Calculated properties

Ge2 N8 Si3 Sn1 (C2); SevenNet-l3i5 (machine-learned potential); lowest zone-centre optic mode frequency (negative when imaginary) 119.3 1/cm
shandite-type Rh3Pb2Se2; DFT (PBE); average volume per atom 21 Å³/atom
Au1 Bi1 Na4 S4 (C2/m), -2.4% uniaxial strain along [010]; DFT (PBEsol); a-axis length 13.96 Å; length of lattice vector b 3.776 Å; unit-cell edge length c 11.24 Å; mass density 4.373 g cm⁻³; avg. NN distance r_NN 2.650 Å; min. Bi–1NN distance 2.753 Å
Cd1 Hg1 Te2 (P3m1); PET-MAD-S 1.6 (machine-learned potential); VRH shear modulus G 13.82 GPa; aggregate Young's modulus Y (VRH) 37.08 GPa; C11 58.86 GPa; C12 32.15 GPa; C13 24.55 GPa; C33 69.61 GPa
Mg2Cd4S3Se3 (P3m1); WC; m_e* 0.13 m_0
Hf1 O6 Sr2 Zr1 (I4/m); DFT (LDA) (remark: doubtful); reciprocal of the direction-averaged inverse hole effective mass 2.432 m_0
Cd2 Pb2 Se5 Sn1 (R3m); DFT (r2SCAN); formation enthalpy -0.6 eV/atom
bismuth vanadate (P-4m2), at 5 GPa; DFT (PBE); ΔV/V -4.617 %
I2 K2 Na2 O1 (I4/mmm); HSE06@PBE; computed E_g (direct) 2.984 eV
TaSi2 (I4/mmm); DFT (PBE); density of states within about 0.2 eV of the Fermi energy 0.280 states/eV per atom; mean Fermi speed 7.614 10⁵ m/s
N4 Nb1 Ta2 Zr1 (Cmmm), at 4.5 GPa; DFT (r2SCAN); a-axis length 6.240 Å; length of lattice vector b 8.844 Å; unit-cell edge length c 3.144 Å; mass density 11.53 g cm⁻³; avg. NN distance r_NN 2.206 Å; min. N–1NN distance 2.197 Å
paraelectric LiNbO3 (R-3c), +1.5% biaxial strain in the (11-20) plane, other dimensions held; DFT (PBE); avg. NN distance r_NN 2.008 Å; min. Nb–1NN distance 2.002 Å; maximum distance from Nb to its first-shell neighbors 2.015 Å